DFT results

non-crystalline In-Ga oxide of metal composition In:Ga = 3:1, O atom (bonded to 4 In; 2.95 Å from the defect) at an O vacancy (charge +2; the missing O was bonded to 2 In and 1 Ga; nearest metals In at 2.5 Å, In at 2.6 Å, Ga at 2.9 Å, Ga at 3.1 Å and In at 3.5 Å); r2SCAN (remark: not checked against measurements; a learned potential made the glass; without the cell's charged background, about 0.2 eV higher per unit of positive charge; with the core hole its sign may differ); initial-state ΔBE(O 1s) vs. the O mean in the defect-free film 0.69 eV; O 1s binding energy shift without final-state effects, relative to the same atom in the absence of the defect 0.17 eV
amorphous InGaZnO_x (In/Ga/Zn molar ratio 4/2/3), O atom (bonded to 4 In at 2.10 to 2.46 Å), melt-quench model no. 2, without defects; r²SCAN with semicore states (remark: such values missed their lab check; a learned potential made the glass); nuclear quadrupole coupling constant C_Q of ¹⁷O 3.28 MHz